model SiOCH (amorphous SiO<sub>2</sub>, methylated, Si-CH<sub>3</sub>: 2.8/nm², OH: 1.4/nm²) after the step MoOCl<sub>4</sub> + O-H* → O-MoOCl<sub>3</sub>* + HCl, reaction MoOCl3* + H2 → MoHCl3(OH)*, simulation cell cross-section 1.45 nm² by r2SCAN+rVV10 (remark: one patch of a glass that a learned potential made; the reference surface relaxed to a lower form; the slab may have a lower form) => Bader charge on the reacting Mo atom in the transition state 2.47 e, Bader charge on the reacting O atom in the transition state -0.85 e
bare hexagonal La2O3(0001), C atom (in C6H18HfN3; bonded to 3 H and N; one of 6 alike) of the adsorbed product of the step Hf(NMe2)4 → Hf(NMe2)3* + NMe2*, coverage 0.83 per nm² by PBEsol ΔSCF on r2SCAN+rVV10 geometries (remark: not checked against measurements; the product may have lower forms; a little less sure, as it converged slowly) => C 1s BE shift from C attached to 3 H and one N in TDMAHf vapor -1.38 eV